NbRe3 (P42/mmc) by HSE06 => E_f -0.1 eV per atom
Fr2NaGaF6 (Fm-3m) by PBEsol => static relative permittivity 8
ScGe2TaO6 (Amm2) by r²SCAN => volume 13 Å^3/atom
SrMg2Pt (R3m) by SevenNet-l3i5 (machine-learned potential) => elastic stiffness constant C44 13.26 GPa, Poisson's ratio (Voigt–Reuss–Hill average) 0.340, polycrystalline longitudinal sound velocity 3.441 km s⁻¹, polycrystalline transverse sound velocity 1.693 km s⁻¹, elastic-constant Debye temperature TD 189.8 K
Ti2Ni (I4/mcm) by HSE06 => electronic density of states near the Fermi level (within about 0.2 eV) 0.705 states/eV per atom
Pb7Se6Te (R3m) by B1WC => theoretical energy gap 1.4 eV
ZnRhF6 (R-3), biaxially strained by +1.6% in the (0001) plane by PBEsol => volume 13 Å^3/atom
HfMnAu4 (C2/m) by LDA (VWN) => total magnetic moment per atom 0.7 μ_B/atom
ZrTiPd (I4mm) by PBEsol => elastic stiffness constant C13 132.1 GPa, elastic stiffness constant C33 152.3 GPa, elastic stiffness constant C44 72.80 GPa, direction-averaged ωp 4.071 eV, Drude plasma frequency for light polarized in the basal plane 4.246 eV, Drude ħω_p (c-axis component) 3.696 eV
TiTaGe (I4/mmm) by HSE12s => volume 17 Å^3/atom
Ta5V3W2Ru2 (I4mm) by PET-OMat-S (machine-learned potential) => volume 16 Å^3/atom
cubic perovskite CsYbCl3 (Pm-3m), +2.4% uniaxial strain along [110], other dimensions held by r²SCAN (remark: without LO-TO splitting) => highest-frequency Γ mode without LO–TO splitting 235 1/cm
CsK4H5 (C2/m), -1% biaxial strain in the (001) plane by PBEsol => volume 23 Å^3/atom
Zr4CN (Cmmm), biaxially strained by +1% in the (010) plane by HSE06 => softest optical mode frequency at q = 0 (negative if unstable) 77.87 1/cm
Rh8CuAu (P4/m) by LDA (remark: doubtful: it includes the strain energy of another functional's geometry) => energy relative to the composition-weighted average of Rh4Cu and Rh4Au in their I4/m forms 1.738 meV per atom
GaAl3N3P (Amm2), under an applied pressure of 3 GPa by r²SCAN => distance from Al to its farthest first-shell neighbor 2.011 Å, volumetric change -1.824 %
HfV2S2Se4 (P3m1) by rVV10 => electronic density of states near the Fermi level (within about 0.2 eV) 0.454 states/eV per atom, degree of spin polarisation around EF 77.95 %, Hill-averaged shear modulus GH 21.65 GPa, Young's modulus (Voigt–Reuss–Hill average) 55.01 GPa, elastic stiffness constant C11 103.9 GPa, elastic stiffness constant C12 35.08 GPa
Ba2AgP (R-3m) by LDA (remark: without LO-TO splitting) => highest-frequency Γ mode without LO–TO splitting 202 1/cm
Rh4Zn3Al (I4/mmm) by optPBE-vdW (remark: without LO-TO splitting) => highest-frequency Γ mode without LO–TO splitting 291 1/cm
RuAgCu2 (Pmm2) by r²SCAN => λe-ph 0.394, electron mean free path λ (300 K) 8.821 nm
Sc6Bi2SbS3 (C2/m), -1.6% [010] uniaxial strain by PBEsol (remark: without LO-TO splitting) => highest-frequency Γ mode without LO–TO splitting 321 1/cm
KRb2F3 (I4/mmm) by DD-r2SCANH => theoretical energy gap 9.1 eV
LiBeP (F-43m) by LDA => elastic stiffness constant C44 60.97 GPa, Poisson's ratio (Voigt–Reuss–Hill average) 0.197, polycrystalline longitudinal sound velocity 8.969 km s⁻¹, polycrystalline transverse sound velocity 5.509 km s⁻¹, elastic-constant Debye temperature TD 781.9 K
Tl2AsBi (I-42d) by PET-MAD-S 1.6 (machine-learned potential) (remark: without LO-TO splitting) => highest-frequency Γ mode without LO–TO splitting 172 1/cm